CuAu-type In0.5Ga0.5As, pair made of Si replacing In and a H interstitial (Si_In–H_i), In and Ga in alternate (001) planes (the real alloy is mostly random), charge 0, Cs symmetry, local vibrational mode: the 2nd highest of 5, a bend or wag of H across its bond to Si by r²SCAN → harmonic wavenumber 892 cm^-1, harmonic wavenumber for a supercell of 64 lattice sites with single-k-point sampling 910 cm^-1, harmonic frequency with the defect's H replaced by D 634 cm^-1
initially bare 4H-SiC(11-20), after adsorbing 1.9 Cl per nm², reaction HCl(g) → Cl(surface) + 1/2 H2(g), 1.07 nm² cell by rev-vdW-DF2//r²SCAN+rVV10 (remark: r2SCAN+rVV10 missed its lab check on metals) → mean differential reaction energy over the range from zero to this coverage -1.31 eV
(0001) surface of β-Si3N4 covered with NH2 (6.0 nm⁻²) and NH (6.0 nm⁻²), reaction N-H* + Sn(iPr)(NMe2)3 → N-Sn(iPr)(NMe2)2* + HNMe2 (first ligand exchange), 1.50 nm² cell by HSE06-D3(BJ)//r²SCAN+rVV10 with a ωB97M-V cluster correction (remark: r2SCAN+rVV10 missed its lab check on barriers) → ΔE‡ relative to the adsorbed reactants 1.19 eV, ΔE‡ relative to separated reactants 0.25 eV, E(TS) − E(adsorbed products) 0.47 eV
aqueous cleavage of the Si-C bond of SiF3-CH=CH2 (a cluster model of a low-k film, as made or after a plasma) by HF, 3 further explicit waters, etchant at 1 mol/L, associative path by ωB97M-V/SMD//B3LYP-D4 (remark: this method missed its lab check) → electronic energy change on forming the reactant complex from the isolated reactants -16.8 kJ mol⁻¹, electronic energy of the first saddle point (Si–F bond making with H transfer) relative to the separated-reactant asymptote -11.8 kJ mol⁻¹, E_elec rel. to isolated reactants (INT, adduct) -46.0 kJ mol⁻¹, electronic energy of the second transition state (Si–C bond breaking with 2 hydrogen transfers) with respect to the isolated reactants 57.6 kJ mol⁻¹, relative electronic energy of the product complex (separated reactants set to zero) -121.8 kJ mol⁻¹
bare W(110), C atom (in C5H15N2Si; bonded to 3 H and N; one of 4 alike) of reacted SiMe2(NMe2)2 (split into C5H15N2Si (on W) and CH3 (on W)), coverage 0.88 per nm² by PBEsol ΔSCF on r²SCAN+rVV10 geometries (remark: not checked against measurements; other products may be lower; the hole is probably overscreened in this small cell; a charge-transfer final state, so the main line may lie higher) → E_B(C 1s) + Φ(adsorbate-free surface) − E_B(C 1s, C bonded to 3 H and N in SiMe2(NMe2)2 gas) -0.05 eV
W(CH3)5F + HF → W(CH3)4F2 + CH4 (gas-phase protonolysis) by ωB97X-D3(BJ) → length of the newly formed W–F bond in the first product 1.88 angstrom, Mayer bond order (MBO) of the newly formed W–F bond in the first product 0.97, Hirshfeld atomic charge of tungsten in product 1 0.74 e, length of the new hydrogen–carbon bond in the second reaction product 1.10 angstrom, H–C Mayer bond order in the second product (new bond) 1.00
dinickel silicide (Ni2Si) (space group Pnma, no. 62), Ni self-interstitial (Ni_i), Ni-Ni dumbbell on Ni's site, oriented about ⟨001⟩ by r²SCAN + dilute-defect thermodynamics with r²SCAN vibrations (remark: not checked against measurements) → log10 c_eq (per lattice site) at 400 °C, stoichiometric composition -22.4, log10 of the equilibrium defect concentration per lattice site at 400 °C with 0.2 at.% excess Ni -21.0, log10 of the equilibrium defect concentration per lattice site at 400 °C with 0.2 at.% excess Si -26.8
anatase titanium dioxide (space group I4_1/amd, no. 141), Ni replacing Ti (Ni_Ti), charge -2, spin 1, about D2d symmetry, nucleus: Ti with 6 O at 1.83 to 2.00 Å, 3.74 Å from the atom with the most spin, mean of 4 alike by PBEsol on HSE06 geometries (remark: not checked against measurements) → ⁴⁷Ti quadrupolar coupling constant -21.9 MHz
the aqueous cleavage of the Al-O bond of AlF2(H2O)-OAl(OH)2(H2O) (a cluster model of Al2O3) by acid hydrolysis with H3O⁺, 3 further explicit waters, etchant at 1 mol/L, hydrolysis by ωB97M-V/SMD//B3LYP-D4 (remark: this method missed its lab check; includes the metal's uptake of water; the metal may hold too few waters; forms with a further bridge, which can be much lower, were left out) → electronic energy change on forming the reactant complex from the isolated reactants -141.5 kJ mol⁻¹, electronic energy change from isolated reactants to the transition state for aluminum–oxygen bond cleavage -93.3 kJ mol⁻¹, relative electronic energy of the product complex (separated reactants set to zero) -118.4 kJ mol⁻¹
bare, unpassivated (110) InP, W atom (in F5W; bonded to 5 F, and to P of the surface) of the adsorbed product of the step WF6 → WF5* + F*, coverage 0.68 per nm² by PBEsol ΔSCF on r²SCAN+rVV10 geometries (remark: not checked against measurements; the product may have lower forms; less sure, as electrons probably drifted into a level that the hole pulls down; less sure for a transition metal in a compound) → ΔBE(W 4f7/2) vs. gas-phase WF6 (reference W bonded to 6 F) -5.35 eV
Si dangling bond back-bonded to three C atoms near the SiO2/4H-SiC(11-20) interface, 0.8 Å into the 4H-SiC from interface 2, total charge 0, reaction: Si• + H2 → Si-H + H by RPBE (remark: one path at one site in one model; the same calculation in HSE06 missed its lab check) → reaction energy referenced to isolated reactants, with the products fully separated 1.16 eV
amorphous In-Ga-Zn oxide (In:Ga:Zn = 2:1:2), O atom (bonded to 2 In and 1 Ga at 1.81 to 2.18 Å), defect-free, quenched sample 5 by HSE06 on r²SCAN geometries (remark: such values missed their lab check; a learned potential made the glass) → oxygen-17 quadrupolar coupling C_Q 4.95 MHz
hafnium oxide (HfO2) (space group Pca2_1, no. 29), pair made of Si replacing Hf and a H interstitial (Si_Hf–H_i), charge 0, spin 1/2, about C1 symmetry by DD-PBE0 on HSE06 geometries (remark: this charge is never the stable one; the electron may be partly the host's own) → total hydrogen spin population 0.22 electrons, total hafnium spin population 0.03 electrons, total oxygen spin population 0.36 electrons, total silicon spin population 0.39 electrons
the aqueous cleavage of the Ga-N bond of GaF2(H2O)-NHGa(OH)2(H2O) (a cluster model of GaN) by F⁻, 3 further explicit waters, etchant at 1 mol/L, a path on which the metal first binds the new group by ωB97M-V/C-PCM//B3LYP-D4 (remark: this method missed its lab check; the metal has fewer neighbors than in many solids, so may react far more easily than its film; the metal may hold too few waters; ωB97M-V's barriers on metals are below measured ones; forms with a further bridge, which can be much lower, were left out) → Δ‡G at 25 °C (greatest increase from the reactants or any preceding local minimum) 59.3 kJ mol⁻¹, common logarithm of the transition-state theory (TST) rate per bond per second in 1 molar etchant at 25 °C 2.4
a-SiO2 at a surface coverage of 4.1 OH/nm², reaction O-H* + O-Al(OiPr)2* → (O)2Al(OiPr)* + iPrOH (later ligand exchange; following O-H* + Al(OiPr)3 → O-Al(OiPr)2* + iPrOH; the grafted Al is bonded to one O and one OH of the surface), 1.45 nm² cell by rev-vdW-DF2//r²SCAN+rVV10 (remark: not checked against measurements; one patch of a glass that a learned potential made) → E(separated products) − E(initial state) 1.66 eV, reaction energy to the separated products, at the best site found 1.38 eV, energy change to the adsorbed products, before desorption -0.17 eV, energy of desorption of the volatile reaction product 1.83 eV
aqueous-phase oxidation of SiH2(GeH3)-GeH3 (a model cluster for SiGe) with H2O2 at the Si-Ge bond, 2 further explicit waters, etchant at 1 mol/L, multistep oxidation by LC-ωPBE-D3(BJ)/SMD//B3LYP-D4 (remark: this method missed its lab check; the change with temperature is unreliable; ωB97M-V's barriers for Ge and SiGe are far above those from measured etch rates) → common logarithm of the transition-state theory (TST) rate per bond per second in 1 molar etchant at 80 °C -10.6